formula	symmetry	method	calculated band-gap energy [eV]	experimental value
hexagonal BaF2	P-62m	WC	6.3	BaF2 (cubic fluorite, Fm-3m): band gap = 11.0 eV